Compound & Symmetry & System & Functional & Remark & Surface energy [J/m2] \\
\hline
rubidium palladium selenide RbPd$_{2}$Se$_{3}$ & P$\bar{3}$m1 & (0001) surface plane & r2SCAN & - & 0.13 \\
Ti8C5 & R-3m & (0001) surface & r2SCAN & - & 2.59 \\
Zr6Sn2O & P4/mnc & (100) surface & r2SCAN & - & 1.60 \\
calcium gallium sulfide Ca$_{2}$Ga$_{2}$S$_{5}$ & Pbca & (100) surface plane & r2SCAN & - & 0.54 \\
CuAlGeTe$_{4}$ & I$\bar{4}$ & (112) surface plane & r2SCAN & may be polar & 0.44 \\
lanthanum bismuth oxide LaBiO$_{4}$ & C2/c & (11$\bar{1}$) surface plane & r2SCAN & may be polar & 0.97 \\
La3HfSb5 & P63/mcm & (21-30) surface & r2SCAN & - & 0.68 \\
TbOsB2 & Pnma & (011) surface & r2SCAN & - & 2.09 \\
palladium cadmium phosphide Pd$_{5}$CdP & P4/mmm & (001) surface plane & r2SCAN & - & 1.37 \\
NbIBr$_{2}$Cl & C2/m & (10$\bar{1}$) surface plane & r2SCAN+rVV10 & - & 0.15 \\
AgBTe2 & I-42d & (101) surface & r2SCAN & - & 0.31 \\
Sb$_{2}$Se$_{2}$S & Pnma & (301) surface plane & r2SCAN+rVV10 & - & 0.29 \\
copper sulfide Cu$_{2}$S$_{3}$ & Fdd2 & (331) surface plane & r2SCAN+rVV10 & may be polar & 0.41 \\
intermetallic In$_{6}$Sn & R$\bar{3}$ & (11$\bar{2}$0) surface plane & r2SCAN & - & 0.34 \\
La3MgO & Pm-3m & (111) surface & r2SCAN+rVV10 & - & 1.10 \\
CsCl-type titanium aluminide & - & (211) surface plane & r2SCAN & perhaps lowered by a distortion & 1.74 \\
lutetium manganese germanide LuMn$_{6}$Ge$_{6}$ & P6/mmm & (10$\bar{1}$1) surface plane & r2SCAN & - & 1.42 \\
Fe3Ni2 & P4/mmm & (100) surface & r2SCAN & - & 2.56 \\
CdSe (cadmium selenide) & P3$_{2}$21 & (10$\bar{1}$0) surface plane & r2SCAN+rVV10 & perhaps lowered by a distortion & 0.48 \\
niobium gallium carbide MAX phase & P6$_{3}$/mmc & (10$\bar{1}$0) surface plane & r2SCAN & - & 2.01 \\
palladium telluride Pd$_{4}$Te & Fdd2 & (110) surface plane & r2SCAN & - & 0.99 \\
intermetallic PrAgAl$_{2}$ & R$\bar{3}$m & (11$\bar{2}$6) surface plane & r2SCAN & - & 1.17 \\
ThHg6 & P4/mmm & (001) surface & r2SCAN & - & 0.50 \\
Al2VO5 & Cmcm & (011) surface & r2SCAN & - & 0.97 \\
silver magnesium indium selenide AgMg$_{2}$InSe$_{4}$ & Cm & (100) surface plane & r2SCAN+rVV10 & may be polar & 0.56 \\
AgScSe2 & P-3m1 & (10-11) surface & r2SCAN & - & 0.40 \\
eta-Ti$_{3}$NiAl$_{2}$N & - & (211) surface plane, spin-paired calculation & r2SCAN & - & 2.38 \\
barium tin antimonide BaSnSb$_{2}$ & I4/mcm & (110) surface plane & r2SCAN+rVV10 & - & 0.60 \\
kesterite Ag$_{2}$ZnSnTe$_{4}$ & - & (110) surface plane & r2SCAN & - & 0.39 \\
LiNbO3-type zinc metastannate & - & (11$\bar{2}$6) surface plane & r2SCAN & may be polar & 1.64 \\
radium strontium oxide RaSr$_{2}$O$_{3}$ & P$\bar{3}$m1 & (10$\bar{1}$2) surface plane & r2SCAN & - & 0.46 \\
Zn$_{2}$TiO$_{4}$ (zinc orthotitanate) & C2/m & (110) surface plane & r2SCAN & - & 0.96 \\